Within SevenNet-0 (machine-learned potential), the (11-20) surface of La2SbSe (R-3m) (4.4 Å film) is found to have a surface energy of 0.7 J/m2.
Within PET-OMat-S (machine-learned potential), a (11-20)-oriented surface of YZrPSe (R3m) (7.5 Å film) is found to have a surface energy of 1.2 J/m2.
A (101)-oriented surface of aluminum silicide Al8Si (I4/mmm) (14.4 Å film) was studied in DFT (PBEsol), where its surface energy equals 1.1 J/m2.
Within PET-OMat-S (machine-learned potential), a (010)-oriented surface of PdTeSe (P2_1/m) (7.8 Å film) is found to have a surface energy of 0.6 J/m2.
A (100)-oriented surface of Cu2GeSe3 (Cmc2_1) (5.8 Å film) was studied in r2SCAN+SOC (remark: doubtful: it includes the strain energy of another functional's geometry), where its surface energy equals 0.3 J/m2.
The (100) surface of WSi2C3 (Imm2) (6.1 Å film) was studied in DFT (PBEsol), where its surface energy equals 2.1 J/m2.
Within DFT (PBEsol), a (100)-oriented surface of palladium gold telluride Pd8Au2Te (C2/m) (6.9 Å film) is found to have a surface energy of 1.8 J/m2.
Within PET-OMAD-S (machine-learned potential), a (001)-oriented surface of Ru-Au-Ga compound Ru5AuGa6 (Immm) (6.4 Å film) is found to have a surface energy of 1.8 J/m2.
Within hybrid DFT (HSE06), a (110)-oriented surface of Ti-Ta-Mo compound Ti2TaMo3 (P4mm) (4.4 Å film) (remark: doubtful: it includes the strain energy of another functional's geometry) is found to have a surface energy of 2.5 J/m2.
A (11-20)-oriented surface of magnesium zinc sulfide MgZnS2 (P3m1) (7.8 Å film) was studied in DFT (PBEsol), where its surface energy equals 0.5 J/m2.
Within r2SCAN+rVV10, a (110)-oriented surface of TiNbCN (C2/m) (7.8 Å film) is found to have a surface energy of 2.7 J/m2.
A (100)-oriented surface of cadmium mercury sulfide CdHg2S3 (Cmc2_1) (6.2 Å film) was studied in hybrid DFT (HSE06), where its surface energy equals 0.2 J/m2.
Within HISS, a (100)-oriented surface of Fe-Co-Pd compound Fe4Co3Pd (I4/mmm) (7.7 Å film) (remark: doubtful: it includes the strain energy of another functional's geometry) is found to have a surface energy of 2.0 J/m2.
Within DFT (r2SCAN), a (11-20)-oriented surface of Ir-Co compound Ir3Co4 (R3m) (3.9 Å film) is found to have a surface energy of 2.7 J/m2.
Within TM, the (11-20) surface of NaZrS2 (R-3m) (7.2 Å film) (remark: doubtful: it includes the strain energy of another functional's geometry) is found to have a surface energy of 0.9 J/m2.
The (100) surface of Pt4Ag (C2/m) (12.2 Å film) was studied in DFT (PBEsol), where its surface energy equals 2.1 J/m2.
A (110)-oriented surface of vanadium tungsten silicide VW2Si6 (I4/mmm) (9.0 Å film) was studied in vdW-DF3-opt1 (remark: doubtful: it includes the strain energy of another functional's geometry), where its surface energy equals 2.5 J/m2.
Within TM, the (10-11) surface of Pd2Ni2Zn3 (R-3m) (3.5 Å film) (remark: doubtful: it includes the strain energy of another functional's geometry) is found to have a surface energy of 2.0 J/m2.
Within HSE03, the (010) surface of La8CuSn2 (P-1) (19.3 Å film) (remark: doubtful: it includes the strain energy of another functional's geometry) is found to have a surface energy of 0.9 J/m2.
Within DFT-LDA, a (010)-oriented surface of lanthanum cobalt chloride La4CoCl5 (C2/m) (8.7 Å film) (remark: doubtful: it includes the strain energy of another functional's geometry) is found to have a surface energy of 0.7 J/m2.
Within TM, a (101)-oriented surface of calcium manganese antimonide CaMnSb2 (P4/nmm) (4.0 Å film) (remark: not the ground state; doubtful: it includes the strain energy of another functional's geometry) is found to have a surface energy of 0.8 J/m2.
Within DFT (PBEsol), a (11-20)-oriented surface of Cd3STe2 (P3m1) (11.1 Å film) is found to have a surface energy of 0.2 J/m2.
A (001)-oriented surface of silver sulfide Ag2S (P2_12_12_1) (10.6 Å film) was studied in PBEsol+D3 (remark: doubtful: it includes the strain energy of another functional's geometry), where its surface energy equals 1.1 J/m2.
A (001)-oriented surface of lead ruthenium bismuth oxide Pb2RuBiO6 (P2_1/c) (12.5 Å film) was studied in SevenNet-l3i5 (machine-learned potential) (remark: not the ground state), where its surface energy equals 0.5 J/m2.
A (110)-oriented surface of vanadium manganese cobalt silicide VMnCoSi (F-43m) (5.9 Å film) was studied in DFT (PBEsol), where its surface energy equals 2.6 J/m2.
Within hybrid DFT (HSE06), a (100)-oriented surface of lanthanum platinum rhodium germanide LaPtRhGe2 (P4/nmm) (6.4 Å film) (remark: doubtful: it includes the strain energy of another functional's geometry) is found to have a surface energy of 1.4 J/m2.
Within DFT (PBEsol), a (100)-oriented surface of Ba-Sn compound Ba3Sn2 (P4_32_12) (13.1 Å film) is found to have a surface energy of 0.6 J/m2.
Within MACE-MPA-0 (machine-learned potential), a (10-10)-oriented surface of Co-Ag compound CoAg (P-3m1) (4.7 Å film) is found to have a surface energy of 1.1 J/m2.
A (100)-oriented surface of Ba-Au-Ni-Sn compound BaAuNiSn2 (P4/nmm) (9.4 Å film) was studied in SCAN+rVV10 (remark: doubtful: it includes the strain energy of another functional's geometry), where its surface energy equals 0.9 J/m2.
Within r2SCAN+SOC, a (100)-oriented surface of Ta-Ru-Cu compound TaRuCu2 (I4/mmm) (5.4 Å film) is found to have a surface energy of 2.8 J/m2.
The (100) surface of Ra2MgF6 (I4/mmm) (6.1 Å film) was studied in DFT (r2SCAN), where its surface energy equals 0.7 J/m2.
The (100) surface of Cd3Zn3S4Se2 (C2) (6.0 Å film) was studied in r2SCAN+SOC (remark: doubtful: it includes the strain energy of another functional's geometry), where its surface energy equals 0.4 J/m2.